Simulation summary

[r2SCAN+D3(BJ)-ATM] rhombohedral CsSbCl6 (space group R-3), -2.4% equibiaxial strain in (0001): average volume per atom = 28 A^3/atom